transition-state theory on rev-vdW-DF2//r2SCAN+rVV10 (no better than guessing on published processes) gives the initial uptake of SiH3(NSi2H6) with no inhibitor on bare TiN(100) versus amorphous Si3N4 with 4.3 NH2 and 4.3 NH per nm² (precursor at 10 Pa) (remark: this method missed its lab check on sticking probabilities; first steps on ideal surfaces, not a film's selectivity; one patch of a glass that a learned potential made; the slab has a lower form; this approach missed its lab check on selectivity; uptake on Si3N4 may be too low; uptake on TiN(100) may be too high) a log10 of the uptake rate on TiN(100) over that on Si3N4 at 150 °C of 9.0.